Calculated properties

Task: estimate the r²SCAN+rVV10 result for a surface Ti atom (bonded to 5 N, and to S of the adsorbate; 0.1 Å below the adsorbate-free surface's top heavy atom) beside intact adsorbed PhSH on clean TiN(100) (areal coverage of 0.86 per square nanometer).
Answer: shortest Ti–N bond 2.06 Å, longest Ti-N bond distance 2.13 Å and bond length between surface Ti and adsorbate S 2.71 Å

Task: estimate the r²SCAN on r²SCAN+rVV10 geometries result for an isolated slab with 6 metal-atom layers built from bulk antipolar Pbca ZrO2 in the (001) orientation (Miller indices referred to a 10.1 × 5.3 × 5.1 Å cell, 2 H2O adsorbed per 53 Å² surface cell on each side) (remark: the same calculation in r2SCAN+rVV10 missed its lab check).
Answer: surface energy σ (mean of both faces, relative to the crystal and free H2O at 0 K) 0.46 J m⁻² and energy of adsorption on the initially bare film, per H2O (negative when energetically favoured) -2.188 eV

Task: estimate the r²SCAN-D4//ωB97X-D3(BJ) result for the formation of the SiHFI⁺/I⁻ ion pair in electron collisions with free SiHFI2 molecules (remark: not checked against measurements).
Answer: thermochemical reaction threshold ΔE(0 K) 7.92 eV

Q: What does ωB97M-V/C-PCM//B3LYP-D4 give for the aqueous cleavage of the Ge-Si bond of GeH3-SiH3 (a cluster model of SiGe) by OH⁻ (3 further explicit waters, etchant at 1 mol/L, direct path with no adduct) (remark: this method missed its lab check)?
A: The G_rel of the reactant complex (RC) at 25 °C, with the infinitely separated reactants set to zero is 39.8 kJ/mol, the Gibbs free energy change from the isolated reactants to the first transition state, where the germanium–oxygen bond forms and the germanium–silicon bond breaks, at 25 °C is 108.7 kJ/mol, the ΔG(separated reactants → intermediate) at 25 °C, with the bond cleaved and a new substituent on the central atom is 95.9 kJ/mol, the relative free energy of the second transition structure (H transfer) at 25 °C, with the sum of the isolated reactants set to zero is 102.5 kJ/mol and the Gibbs free energy of the product complex relative to the separated reactants at 25 °C is 18.0 kJ/mol.

Task: estimate the HSE06-D3(BJ)//r²SCAN+rVV10 result for the reaction [C5H7O2]* + Mo(cht)(CO)3 → [C5H7O2]Mo(cht)(CO)2* + CO (Mo(cht)(CO)3 = tricarbonyl(cycloheptatriene)molybdenum) at a full inhibitor layer of acetylacetone (enol) (bound by Hacac + OH* → C5H7O2* + H2O; 3.6 per nm²) on a-Al2O3 (7.2 OH/nm²) (A = 1.11 nm² per cell) (remark: not checked against measurements; one patch of a glass that a learned potential made; the separated products may be too high; the slab has a lower form).
Answer: overall reaction energy, separated reactants to separated products 1.48 eV

Q: What does PBE0-D3(BJ)/SMD//B3LYP-D4 give for the aqueous cleavage of the In-O bond of [In(OH)3-OSi(OH)3]⁻ (a cluster model of a silicate of In) by F⁻ (3 added explicit waters, c(etchant) = 1 mol/L, via initial addition of the new group to the metal) (remark: this method missed its lab check; continuum solvation is poor at so high a charge; includes the metal's uptake of water; the metal may hold too few waters; forms with a further bridge, which can be much lower, were left out)?
A: The Gibbs free energy of the product complex relative to the separated reactants at 25 °C is 21.2 kJ/mol.

Task: estimate the r²SCAN on HSE06 geometries result for Al on Hf's site in HfZrO4 [Pc] (polar orthorhombic phase, Hf and Zr in alternate (001) planes, charge 0, spin 1/2, about C1 symmetry, nucleus: O with 1 Al at 1.97 Å, 1 Zr at 2.40 Å and 1 Hf at 2.44 Å, with the most spin) (remark: a lower, rearranged state exists).
Answer: ¹⁷O quadrupolar coupling constant CQ -11.8 MHz and integrated spin magnetization in the atom's Voronoi volume 0.746 electrons

Q: What does r²SCAN-D4//ωB97X-D3(BJ) give for the gas-phase EI fragmentation pathway PH(NH2) + e⁻ → P(NH2) + H⁺ + 2e⁻ (remark: not checked against measurements; a structure keeps a stray imaginary mode; a ground state's spin is unsure)?
A: The thermochemical reaction threshold ΔE(0 K) is 16.78 eV.

Q: What does HSE06 give for B on C's site next to interstitial H in 4H-SiC [P63mc] (4H polytype, charge -1, spin 1/2, on the quasi-cubic site of C, about Cs symmetry, nucleus: C with 4 Si at 1.87 to 1.88 Å, 3.45 Å from the atom with the most spin) (remark: this charge is never the stable one)?
A: The ¹³C isotropic hyperfine parameter a_iso is 44.8 MHz, the dipolar part of the ¹³C hyperfine interaction, (A∥ − A_iso)/2 is 1.73 MHz, the integrated spin magnetization in the atom's Voronoi volume is 0.025 electrons, the net s-electron spin within the atom's projector augmented-wave sphere is 0.006 electrons and the Np↑ − Np↓ in the atom's PAW sphere is 0.010 electrons.

Q: What does HSE06 give for S-site Cl in free-standing 1T-HfS2 single layer (remark: depends on the cell's size; not checked against measurements)?
A: The zero-charge formation energy from gaseous Cl2 and α-S is 0.18 eV.

Q: What does r²SCAN+rVV10 give for the 180° domain wall on (10-10) in wurtzite MgTe (the zigzag inversion boundary IDB*) (remark: this method missed its lab check)?
A: The interfacial expansion normal to the DW is 7 pm.

Task: estimate the PBEsol result for the loosely packed step along the [1-100] direction on the (0001) facet of ruthenium metal [#194] (unreconstructed monolayer-high steps modeled by a (1 1 -2 14) vicinal slab with 9.4 Å terraces, mean value for the two steps that alternate, site-averaged over Ru having 8 neighbors within a radius of 3.15 Å).
Answer: outward displacement from the bulk position normal to the vicinal surface -0.12 Å, average change from bulk in the lengths of bonds to neighboring atoms -2.0 % and occupied d-band center relative to the Fermi level -2.71 eV